Simulation summary

Crystal  Symmetry  System  Functional  Remark  m_e* [m_0]
KNaZn2F6  Fm-3m  -  SCAN  -  0.47
tetragonal HfSnGe2O8  I-4m2, no. 119  -  PBEsol  -  0.30
rhombohedral BaSrNF  R3m, no. 160  -  GLLB-SC  -  0.72
rhombohedral MoS2  -  two-dimensional structure, 4L  LDA  -  0.71
brucite MgH2O2  P-3m1  -  SCAN  -  0.45
CsRbNi2Cl6  P-6m2  -  LDA  doubtful  2.63
orthorhombic ordered In0.25Al0.75As  Amm2, no. 38  -  SCAN  doubtful: the result may have an error that comes from the set-up or the analysis  0.24
trigonal Si3H  P-3m1, no. 164  -  GLLB-SC  doubtful: the k-points may have missed a band edge, or a crossing of bands  0.34